1. rhombohedral AlZnScO<sub>4</sub> in #160: PW91 calculated direct band gap 3.468 eV
2. orthorhombic Ti<sub>3</sub>ZrO<sub>8</sub> in #21, [001] axis strained uniaxially by -1%: GFN1-xTB (tight binding) (remark: doubtful) effective mass of electrons 1.24 m_e